Computed values

Compound; Space group; Case; Method; Remark; Formation energy (charge +3, Fermi level at VBM) [eV]; Formation energy (charge +1, Fermi level at VBM) [eV]; Formation energy (charge -2, Fermi level at VBM) [eV]
ferroelectric LiNbO3; R3c, #161; Pt at an interstitial site, optimal growth conditions for doping, Pt at 0 eV on a chemical-potential scale where the pure element is 0; r2SCAN with HSE06 band edges; "a lower state may be missing; not checked against measurements"; -5.31; 1.56; 13.10